Calculations on the conversion of adsorbed CHCHCHC and adsorbed oxygen into adsorbed CCHCHC and adsorbed OH on Rh(211) with harmonic transition-state theory on rev-vdW-DF2 (remark: this method missed its lab check on barriers) yield a log10 of the forward rate constant in s⁻¹ (200 °C, per site at unit coverages) of 2.4, a log10 of the forward rate constant in s⁻¹ (300 °C, per site at unit coverages) of 4.2, a log10 of the forward rate constant in s⁻¹ (400 °C, per site at unit coverages) of 5.6 and a log10 of the backward rate constant in s⁻¹ (300 °C, per site at unit coverages) of 2.1.
Calculations on the reaction CH3CCHCCH3* → CH3CCHCCH2* + H* on Al/Sc-terminated Al3Sc(111) with harmonic transition-state theory on r2SCAN+rVV10//rev-vdW-DF2 (remark: the same calculation in rev-vdW-DF2 missed its lab check on barriers) yield a log10 of the forward rate constant in s⁻¹ (200 °C) of 3.3, a log10 of the forward rate constant in s⁻¹ (300 °C) of 4.9, a log10 of the forward rate constant in s⁻¹ (400 °C) of 6.1 and a log10 of the backward rate constant in s⁻¹ (300 °C, per site at unit coverages) of 8.1.
With harmonic transition-state theory on optB88-vdW//rev-vdW-DF2, we obtain for HCl(a) → Cl(a) + H(a) on the Mo(110) surface predosed with oxygen to a coverage of 10.7 atoms/nm² (in-plane cell area 1.12 nm²) (remark: the same calculation in rev-vdW-DF2 missed its lab check on clean surfaces' barriers; an adsorbed state may be short-lived; the layer has a lower arrangement that the search missed; the saddle is mainly another motion than the bond's breaking) a log10 of the forward rate constant in s⁻¹ (200 °C) of 9.6, a log10 of the forward rate constant in s⁻¹ (300 °C) of 10.1 and a log10 of the forward rate constant in s⁻¹ (400 °C) of 10.5.
Calculations on AlHI* → AlH* + I* on Al/Ir-terminated IrAl(110) with harmonic transition-state theory on rev-vdW-DF2 (remark: this method missed its lab check on barriers; a bond is so stretched that an adsorbate may be little more than its pieces; the barrier may be far too high, as the path may not begin at the reactant's lowest pose; DFT didn't follow the whole path; the saddle is mainly another motion than the bond's breaking) yield a log10 of the forward rate constant in s⁻¹ (200 °C) of 4.1, a log10 of the forward rate constant in s⁻¹ (300 °C) of 5.5 and a log10 of the forward rate constant in s⁻¹ (400 °C) of 6.5.
With harmonic transition-state theory on r2SCAN+rVV10//rev-vdW-DF2, we obtain for the reaction SiIN(C(CH3)(NCH3))(CH3)* → SiN(C(CH3)(NCH3))(CH3)* + I* on Si-terminated MnP-type RhSi(011) (axes b < a < c) (remark: the same calculation in rev-vdW-DF2 missed its lab check on barriers) a log10 of the forward rate constant in s⁻¹ (200 °C) of 10.1, a log10 of the forward rate constant in s⁻¹ (300 °C) of 10.6, a log10 of the forward rate constant in s⁻¹ (400 °C) of 11.0 and a log10 of the backward rate constant in s⁻¹ (300 °C, per site at unit coverages) of 10.2.
Calculations on the reaction CH3NCH* → CH3N* + CH* on Al-terminated RuAl(100) with harmonic transition-state theory on rev-vdW-DF2 (remark: this method missed its lab check on barriers) yield a log10 of the forward rate constant in s⁻¹ (200 °C) of -0.6, a log10 of the forward rate constant in s⁻¹ (300 °C) of 1.9, a log10 of the forward rate constant in s⁻¹ (400 °C) of 3.7 and a log10 of the backward rate constant in s⁻¹ (300 °C, per site at unit coverages) of 6.6.
Calculations on the reaction cyclo[CH(SiI)CHCHCHCH]* → cyclo[CH(Si)CHCHCHCH]* + I* on Si-terminated hexagonal MoSi2(10-11) with harmonic transition-state theory on RPBE//rev-vdW-DF2 yield a log10 of the forward rate constant in s⁻¹ (200 °C) of 7.4, a log10 of the forward rate constant in s⁻¹ (300 °C) of 8.3 and a log10 of the forward rate constant in s⁻¹ (400 °C) of 8.9.
With harmonic transition-state theory on rev-vdW-DF2, we obtain for the reaction N2* → 2 N* on N/Ti-terminated TiN(100) (remark: this method missed its lab check on barriers; a much lower path may exist) a log10 of the forward rate constant in s⁻¹ (200 °C) of -26.2, a log10 of the forward rate constant in s⁻¹ (300 °C) of -19.7, a log10 of the forward rate constant in s⁻¹ (400 °C) of -15.1, a log10 of the backward rate constant in s⁻¹ (300 °C, per site at unit coverages) of 3.8 and a log10 of the reaction probability per collision from the gas (300 °C) of -30.9.
Calculations on the reaction cyclo[C(CH2)CHCHCHCH]* + O* → cyclo[C(CH)CHCHCHCH]* + OH* on Ru(0001) with harmonic transition-state theory on r2SCAN+rVV10//rev-vdW-DF2 (remark: the same calculation in rev-vdW-DF2 missed its lab check on barriers) yield a log10 of the forward rate constant in s⁻¹ (200 °C, per site at unit coverages) of -4.6, a log10 of the forward rate constant in s⁻¹ (300 °C, per site at unit coverages) of -1.5, a log10 of the forward rate constant in s⁻¹ (400 °C, per site at unit coverages) of 0.7 and a log10 of the backward rate constant in s⁻¹ (300 °C, per site at unit coverages) of 5.4.
Calculations on the reaction Ni(iPr-amd)2* → Ni(CH3CH(CH3)NC(CH3)NC(CH3)CH3)(iPr-amd)* + H* on Ni-terminated δ-Ni2Si(100) (axes b < a < c) (iPr-amd: N,N'-diisopropylacetamidinate) with harmonic transition-state theory on RPBE//rev-vdW-DF2 (remark: the barrier may be too low, as DFT didn't follow the whole path; the reactant is unbound in this method, so this means little) yield a log10 of the forward rate constant in s⁻¹ (200 °C) of 2.2, a log10 of the forward rate constant in s⁻¹ (300 °C) of 4.0 and a log10 of the forward rate constant in s⁻¹ (400 °C) of 5.3.
Calculations on the reaction Pt(MeCp)(CH3)3* + H* → Pt(CH3)3* + MeCpH* on Si-terminated PtSi(011) (axes b < a < c) (MeCpH: 1-methylcyclopentadiene) with harmonic transition-state theory on RPBE//rev-vdW-DF2 (remark: the saddle is only one stage's, and another may be higher; a much lower path may exist; DFT didn't follow the whole path) yield a log10 of the forward rate constant in s⁻¹ (200 °C, per site at unit coverages) of -5.4, a log10 of the forward rate constant in s⁻¹ (300 °C, per site at unit coverages) of -2.5, a log10 of the forward rate constant in s⁻¹ (400 °C, per site at unit coverages) of -0.4 and a log10 of the backward rate constant in s⁻¹ (300 °C, per site at unit coverages) of -15.6.
Calculations on the elementary step SiH<sub>2</sub>OC(CF<sub>3</sub>)(CHC(CF<sub>3</sub>)(O))* → SiH<sub>2</sub>* + hfac* over Cu(111) (hfac: hexafluoroacetylacetonate) with harmonic transition-state theory on optB88-vdW//rev-vdW-DF2 (remark: the same calculation in rev-vdW-DF2 missed its lab check on barriers) yield a log10 of the forward rate constant in s⁻¹ (200 °C) of 6.3, a log10 of the forward rate constant in s⁻¹ (300 °C) of 7.4, a log10 of the forward rate constant in s⁻¹ (400 °C) of 8.2 and a log10 of the backward rate constant in s⁻¹ (300 °C, per site at unit coverages) of 12.2.
With harmonic transition-state theory on r2SCAN+rVV10//rev-vdW-DF2, we obtain for MoO(NH)Cl* dissociation to MoOCl* + NH* on β-Mo<sub>2</sub>N(001) (Mo/N termination) (remark: the same calculation in rev-vdW-DF2 missed its lab check on barriers) a log10 of the forward rate constant in s⁻¹ (200 °C) of 3.8, a log10 of the forward rate constant in s⁻¹ (300 °C) of 5.4, a log10 of the forward rate constant in s⁻¹ (400 °C) of 6.5 and a log10 of the backward rate constant in s⁻¹ (300 °C, per site at unit coverages) of 1.9.
Calculations on cyclo[CH<sub>2</sub>CH<sub>2</sub>CH<sub>2</sub>CH<sub>2</sub>CH<sub>2</sub>]_ads → cyclo[CH<sub>2</sub>CH<sub>2</sub>CH<sub>2</sub>CH<sub>2</sub>CH]_ads + H_ads at the Al/Co-terminated CoAl(110) surface with harmonic transition-state theory on optB88-vdW//rev-vdW-DF2 (remark: the same calculation in rev-vdW-DF2 missed its lab check on barriers) yield a log10 of the forward rate constant in s⁻¹ (200 °C) of 5.9, a log10 of the forward rate constant in s⁻¹ (300 °C) of 7.2, a log10 of the forward rate constant in s⁻¹ (400 °C) of 8.0, a log10 of the backward rate constant in s⁻¹ (300 °C, per site at unit coverages) of 8.0 and a log10 of the reaction probability per collision from the gas (300 °C) of -4.1.
Calculations on the H-transfer step from adsorbed CH<sub>3</sub>N(C)CH<sub>2</sub>C to the Ni(111) surface, CH<sub>3</sub>N(C)CH<sub>2</sub>C* → CH<sub>3</sub>N(C)CHC* + H* with harmonic transition-state theory on optB88-vdW//rev-vdW-DF2 (remark: the same calculation in rev-vdW-DF2 missed its lab check on barriers) yield a log10 of the forward rate constant in s⁻¹ (200 °C) of 3.4, a log10 of the forward rate constant in s⁻¹ (300 °C) of 5.0, a log10 of the forward rate constant in s⁻¹ (400 °C) of 6.2 and a log10 of the backward rate constant in s⁻¹ (300 °C, per site at unit coverages) of 4.0.
Calculations on the reaction Cu(CF3C(O)CC(CF3)O)(cod)* → Cu(cod)* + CF3C(O)CC(CF3)O* on Al-terminated θ-CuAl2(001) (cod: 1,5-cyclooctadiene) with harmonic transition-state theory on rev-vdW-DF2 (remark: this method missed its lab check on barriers; the barrier may be far too high, as the path may not begin at the reactant's lowest pose) yield a log10 of the forward rate constant in s⁻¹ (200 °C) of 9.2, a log10 of the forward rate constant in s⁻¹ (300 °C) of 10.3, a log10 of the forward rate constant in s⁻¹ (400 °C) of 11.0 and a log10 of the backward rate constant in s⁻¹ (300 °C, per site at unit coverages) of 3.9.
Calculations on *SiBr<sub>2</sub>CH<sub>3</sub> → *SiBrCH<sub>3</sub> + *Br on Mo<sub>3</sub>Si(110) (Si-terminated) with harmonic transition-state theory on r2SCAN+rVV10//rev-vdW-DF2 (remark: the same calculation in rev-vdW-DF2 missed its lab check on barriers) yield a log10 of the forward rate constant in s⁻¹ (200 °C) of 10.4, a log10 of the forward rate constant in s⁻¹ (300 °C) of 10.9, a log10 of the forward rate constant in s⁻¹ (400 °C) of 11.2 and a log10 of the backward rate constant in s⁻¹ (300 °C, per site at unit coverages) of 10.4.
With harmonic transition-state theory on r2SCAN+rVV10//rev-vdW-DF2, we obtain for the formation of Co(CH<sub>3</sub>C(O)CHC(CH<sub>2</sub>)O)(acac)* and H* from Co(acac)2* on Co(0001) (acac: acetylacetonate) (remark: the same calculation in rev-vdW-DF2 missed its lab check on barriers; its magnetic state may differ from rev-vdW-DF2's; may be bound too weakly, as this method favours another spin; it probably has a faster way to split) a log10 of the forward rate constant in s⁻¹ (200 °C) of 9.9, a log10 of the forward rate constant in s⁻¹ (300 °C) of 10.4, a log10 of the forward rate constant in s⁻¹ (400 °C) of 10.7, a log10 of the backward rate constant in s⁻¹ (300 °C, per site at unit coverages) of 6.5 and a log10 of the reaction probability per collision from the gas (300 °C) of 0.0.
Calculations on the reaction NH3* + Br* → NH2* + HBr* on Si-terminated C54-TiSi2(111) with harmonic transition-state theory on RPBE//rev-vdW-DF2 yield a log10 of the forward rate constant in s⁻¹ (200 °C, per site at unit coverages) of 2.0, a log10 of the forward rate constant in s⁻¹ (300 °C, per site at unit coverages) of 3.8, a log10 of the forward rate constant in s⁻¹ (400 °C, per site at unit coverages) of 5.1 and a log10 of the backward rate constant in s⁻¹ (300 °C, per site at unit coverages) of 8.9.
With harmonic transition-state theory on r2SCAN+rVV10//rev-vdW-DF2, we obtain for the reaction TaCp(CO)3* → Ta(CO)3* + (Cp)* on Al-terminated Al3Ta(110) (remark: the same calculation in rev-vdW-DF2 missed its lab check on barriers; the path may rise further; only an estimate, as no saddle converged) a log10 of the forward rate constant in s⁻¹ (200 °C) of -4.2, a log10 of the forward rate constant in s⁻¹ (300 °C) of -1.2, a log10 of the forward rate constant in s⁻¹ (400 °C) of 1.0 and a log10 of the backward rate constant in s⁻¹ (300 °C, per site at unit coverages) of -0.4.
With harmonic transition-state theory on rev-vdW-DF2, we obtain for the elementary step AlH(CH<sub>3</sub>)<sub>2</sub>Br* + TiBr<sub>3</sub>* → Al(CH<sub>3</sub>)<sub>2</sub>Br* + TiHBr<sub>3</sub>* on the Al-terminated (110) surface of γ-TiAl (remark: this method missed its lab check on barriers; a bond is so stretched that an adsorbate may be little more than its pieces; close to its periodic image, so may depend on the cell's size; the barrier may be far too high, as the path may not begin at the reactant's lowest pose; only an estimate, as no saddle converged) a log10 of the forward rate constant in s⁻¹ (200 °C, per site at unit coverages) of 7.9, a log10 of the forward rate constant in s⁻¹ (300 °C, per site at unit coverages) of 8.7 and a log10 of the forward rate constant in s⁻¹ (400 °C, per site at unit coverages) of 9.2.
Calculations on *AlHCl → *AlCl + *H on Al<sub>3</sub>Ti(110) (Al-terminated) with harmonic transition-state theory on optB88-vdW//rev-vdW-DF2 (remark: the same calculation in rev-vdW-DF2 missed its lab check on barriers) yield a log10 of the forward rate constant in s⁻¹ (200 °C) of 9.8, a log10 of the forward rate constant in s⁻¹ (300 °C) of 10.4, a log10 of the forward rate constant in s⁻¹ (400 °C) of 10.9 and a log10 of the backward rate constant in s⁻¹ (300 °C, per site at unit coverages) of 11.0.
With harmonic transition-state theory on RPBE//rev-vdW-DF2, we obtain for SiClI* → SiCl* + I* on Co/Si-terminated CoSi(100) a log10 of the forward rate constant in s⁻¹ (200 °C) of 10.1, a log10 of the forward rate constant in s⁻¹ (300 °C) of 10.5, a log10 of the forward rate constant in s⁻¹ (400 °C) of 10.8 and a log10 of the backward rate constant in s⁻¹ (300 °C, per site at unit coverages) of 10.3.
Calculations on the reaction Ir(MeCp)(chd)* → Ir(cyclo[CH2CHCHCHCHCH])(MeCp)* + H* on Ir(111) precovered with 5.6 NH per nm² (1.61 nm² cell, chd: 1,3-cyclohexadiene) with harmonic transition-state theory on optB88-vdW//rev-vdW-DF2 (remark: the same calculation in rev-vdW-DF2 missed its lab check on clean surfaces' barriers; the layer has a lower arrangement that the search missed; the search may have missed a lower arrangement of the layer; may be too fast, as any rise to the separated fragments isn't counted) yield a log10 of the forward rate constant in s⁻¹ (200 °C) of -0.7, a log10 of the forward rate constant in s⁻¹ (300 °C) of 1.6, a log10 of the forward rate constant in s⁻¹ (400 °C) of 3.3 and a log10 of the reaction probability per collision from the gas (300 °C, if the layer doesn't block it) of -6.2.